A free-standing (111) slab, 1.19 nm thick, of Au [Fm-3m] (5 atomic layers, 300 K, current along [1-21]) was studied in DFT-r2SCAN (remark: not checked against measurements), where its ballistic conductance per width equals 13.2 G₀/nm, its ballistic conductance per cross-sectional area equals 0.861 ×10¹⁵ S/m², its ratio to the bulk's ballistic conductance per area equals 0.995 and its ratio to the bulk's conductivity (at the same constant relaxation time) equals 0.995.
An O atom (bonded to 3 In and 1 Ga; 3.11 Å from the defect) at an O vacancy (charge +2; the missing O was bonded to 2 In and 2 Zn; nearest metals Zn at 2.1 Å, In at 2.3 Å, In at 2.4 Å, Zn at 2.6 Å and Ga at 3.2 Å) in InGaZnO4 in the amorphous phase was studied in DFT-r2SCAN (remark: such values missed their lab check; a learned potential made the glass), where its quadrupole coupling C_Q of ¹⁷O equals 2.22 MHz and its field-gradient asymmetry η equals 0.61.
Within RPBE on rescaled rev-vdW-DF2 geometries, In-substituted CoAl(110) (one Al replaced in the terminating Al/Co plane) (remark: the same calculation in rev-vdW-DF2 missed its lab check on pure metals) is found to have a substitution energy (In taken from gaseous InH3 minus 3/2 H2, Al returned to solid Al) of -1.21 eV and a segregation energy (from the like site 4.1 Å deep, negative if this site is favored) of -1.72 eV.
Within HISS, a Si dangling bond (backed by two Si and one O) with added H near the interface of HfO2/SiO2 on Si(001) (model 2) (0.6 Å into the Si from interface 4, the lower (001) face of Si against SiO2) (remark: one site in one model; shallow levels aren't counted; a lower structure may be missing) is found to have a stable charge across the gap of Si of 0.00 e.
Within DD-PBE0, interstitial O in amorphous In-Zn oxide (In:Zn = 1:5) (mean over sites) (remark: a learned potential made the glass; not checked against measurements, and a related check on crystals missed) is found to have a transition level below conduction band (0/-2) of 1.04 eV and a transition level above valence band (0/-2) of 1.71 eV.
Hf(NEtMe)4 adsorbed on α-cristobalite SiO2(101) with 4.9 Si-CH3 per nm² (coverage 0.61 per nm², intact) was studied in r2SCAN+rVV10, where its shortest nonbonded distance from adsorbate H to surface H equals 2.14 Å.
Within a mean-field microkinetic model on rev-vdW-DF2 (worse than guessing on published processes), thermal ALD of TiAl on Al-terminated γ-TiAl(110) from TiBr4, then AlI3, then H2 (doses: 10 Pa for 2 s then 100 Pa for 10 s then 100 Pa for 10 s, with 5 s purges) (remark: this model missed its lab check; saturation is unsure, as dense layers rebuild the surface; etching; that may be false, as this functional puts deposition too far uphill; the amount may depend on the film's assumed reach) is found to have a net Al growth per cycle (300 °C) of -1.6 atoms/nm², a net Ti growth per cycle (300 °C) of -1.6 atoms/nm², a net Al growth per cycle (400 °C) of -7.5 atoms/nm² and a net Ti growth per cycle (400 °C) of -7.5 atoms/nm².
Within DFT-r2SCAN, Cl-decorated O vacancy near the interface of amorphous SiO2 on amorphous InGaZnO4 (1.2 Å into the amorphous InGaZnO4 from interface 2) (remark: one site in one model; includes a wider rearrangement of the stack; a lower structure may be missing; not checked against measurements) is found to have a binding energy (positive if bound) relative to a free Cl atom (Fermi level at the VBM of amorphous InGaZnO4) of 2.58 eV and a binding energy (positive if bound) relative to a free Cl atom (Fermi level at mid-gap of amorphous InGaZnO4) of 3.33 eV.
Within rev-vdW-DF2, Br loss from SiBr2Cl* to give SiBrCl* and Br* on the Si-terminated (210) facet of TiSi (axis convention b < c < a) is found to have a Si-Br distance in the transition state (breaking bond) of 3.03 Å, a magnitude of the transition state's imaginary frequency (rigid slab) of 74 cm-1, a net Bader charge on the adsorbate in the transition state of -0.84 e and a zero-point correction to the forward barrier of -0.01 eV.
Within DFT-r2SCAN, migration of the platinum interstitial in beta-Si3N4 [P6_3/m] (path: the lowest for long-range travel along one line, charge 0) (remark: not checked against measurements) is found to have a migration barrier at a hydrostatic volume change of -1.5% of 0.504 eV, a migration barrier at a hydrostatic volume change of +1.5% of 0.513 eV, a migration barrier at -2% biaxial strain in the (001) plane of 0.551 eV, a migration barrier at +2% biaxial strain in the (001) plane of 0.455 eV, a migration barrier at -1% strain under uniaxial stress along [100] in the most favourable orientation of 0.443 eV and a migration barrier at +1% strain under uniaxial stress along [100] in the most favourable orientation of 0.414 eV.
Within rev-vdW-DF2, Cd_Ga in free-standing monolayer GaSe is found to have a most stable charge with Fermi level in mid gap of -1 e.
electron-impact ion-pair formation from gas-phase (SiF3)2O producing SiF3O⁻ and SiF3⁺ (parent molecule: hexafluorodisiloxane) was studied in ωB97M-V//ωB97X-D3(BJ) (remark: not checked against measurements), where its thermochemical threshold energy at 0 K equals 11.04 eV.
The reaction O-H* + Hf(NMe2)4 → O-Hf(NMe2)3* + HNMe2 (Hf(NMe2)4 = tetrakis(dimethylamido)hafnium) at a full inhibitor layer of butanethiol (bound by BuSH + OH* → C4H9S* + H2O; 3.0 per nm²), less one molecule per cell, on m-ZrO2(-111) hydroxylated with 4.5 bridging OH nm⁻² (1.33 nm² cell, gas at 10 Pa) was studied in transition-state theory on HSE06-D3(BJ)//r2SCAN+rVV10 (remark: not checked against measurements; an unconfirmed saddle; the separated products may be too high; with estimated vibrations), where its log10 of the net rate per site in s⁻¹, ignoring competing reactions (150 °C) equals 2.2, its log10 of the net rate per site in s⁻¹, ignoring competing reactions (250 °C) equals 0.2 and its log10 of the net rate per site in s⁻¹, ignoring competing reactions (350 °C) equals -1.1.
Sc on Al's site next to interstitial H in wurtzite AlN [P63mc] (charge -1, Cs symmetry, local vibrational mode: the 3rd highest of 3) was studied in DFT-r2SCAN, where its share of the mode's kinetic energy (on the defect's H) equals 0.94 and its angle of the motion from the c axis (for the defect's H) equals 8 degrees.
gaseous SiHF2I⁻ (doublet, anion of: difluoroiodosilane) was studied in ωB97X-D3(BJ), where its Hirshfeld spin population on the H atom equals 0.05, its lowest Hirshfeld spin population on one F atom equals 0.03, its highest Hirshfeld spin population on one F atom equals 0.08 and its Hirshfeld spin population on the I atom equals 0.26.
Within rev-vdW-DF2, Mo(CH3C(CH2)(CH3)N) adsorbed on Si-terminated hexagonal MoSi2(10-11) (remark: this method missed its lab check) is found to have a formation energy (against Mo(s), CH4(g), NH3(g) and H2(g)) of 2.67 eV.
Within collision-limit rate theory on r2SCAN-D4//ωB97X-D3(BJ), the exchange reaction HfF4(g) + Zn(C2H5)2(g) → Hf(C2H5)F3(g) + Zn(C2H5)F(g) (remark: not checked against measurements; no saddle was found, and the real rate may be far lower) is found to have a log10 of an upper bound on the rate constant in cm³ molecule⁻¹ s⁻¹ (100 °C, high-pressure limit) of -22.5, a log10 of an upper bound on the rate constant in cm³ molecule⁻¹ s⁻¹ (200 °C, high-pressure limit) of -19.5, a log10 of an upper bound on the rate constant in cm³ molecule⁻¹ s⁻¹ (300 °C, high-pressure limit) of -17.6 and a log10 of an upper bound on the rate constant in cm³ molecule⁻¹ s⁻¹ (400 °C, high-pressure limit) of -16.2.
polar o-HfO2 with 6.25% of the cations replaced by Sr, placed by filling adjacent cation planes normal to its b axis in turn, and 3.12% of the O sites vacant for compensation (stress-free, Hf30Sr2O62 cell) was studied in DFT (LDA) (remark: not checked against measurements), where its mean optical permittivity equals 5.04.
The reaction [C2H3O2]* + MoO2Cl2 → Cl* + [C2H3O2]MoO2Cl* at a full inhibitor layer of acetic acid (bound by AcOH → C2H3O2* + ½ H2; 7.6 per nm²) on Ru(0001) (clean surface) (1.57 nm² cell, gas at 10 Pa) was studied in transition-state theory on optB88-vdW//r2SCAN+rVV10 (remark: not checked against measurements; a lower path may exist; an unconfirmed saddle; the adsorbed precursor is ionized, so this holds only at about one per cell; with estimated vibrations), where its log10 of the rate constant of the reaction from the adsorbed state in s⁻¹ (400 °C) equals -0.9.
Within optB88-vdW//r2SCAN+rVV10, tetrakis(dimethylamido)titanium adsorbed on a full inhibitor layer of butanethiol (bound by BuSH + OH* → C4H9S* + H2O; 2.7 per nm²), less one molecule per cell, on amorphous TiO2 with 4.1 OH per nm² (1.46 nm² cell) (remark: not checked against measurements; one patch of a glass that a learned potential made) is found to have a molecular adsorption energy (negative if bound) of -1.69 eV.
Within HSE06-D3(BJ)//r2SCAN+rVV10, the reaction SiH2* → SiH* + H* (decomposition of an adsorbed fragment; the group's H moves to a surface Si atom that is bonded to its site) bridging neighbouring atoms of two dimers in one row (Si and Si) on otherwise clean Si(001)-2x1 strained in plane by +3.0% (2.51 nm² cell) (remark: not checked against measurements; a bare dimer is flat rather than buckled in some state; a structure isn't fully relaxed; its electronic state is in doubt; on this stretched face a flat dimer may be lower; the reference surface isn't in its lowest form) is found to have a reaction energy (to the product, at the best site found) of -0.20 eV.
Niobium on the silicon site (Nb_Si) in 4H-SiC (4H polytype, quasi-cubic (k) Si site, charge +1) was studied in DFT-r2SCAN, where its on-site force constant of Nb (softest direction) equals 25.8 eV/Å², its on-site force constant of Nb (intermediate direction) equals 31.5 eV/Å² and its on-site force constant of Nb (stiffest direction) equals 31.5 eV/Å².
Within PBE0-D3(BJ), gaseous [Ga(OtBu)3]2 is found to have a shortest Ga-O distance (centre to ligand) of 1.785 Å, a longest Ga-O distance (centre to ligand) of 1.926 Å, an intrinsic atomic orbital charge on the central Ga of 1.13 e, a Bader charge on the central Ga of 1.96 e and a distance between the two central atoms of 2.932 Å.
Within LDA + Landauer transport, Mn on the Al site at the Σ3 (112)[1-10] symmetric tilt grain boundary of CsCl-type NiAl (1.24 solute atoms per nm²) (remark: the same calculation in r2SCAN missed its lab check on pure metals' clean boundaries; what a magnetic solute adds depends strongly on the functional; may not be converged) is found to have a specific resistance of one spin channel alone (spin up) of 0.632 fΩ m² and a specific resistance of one spin channel alone (spin down) of 0.797 fΩ m².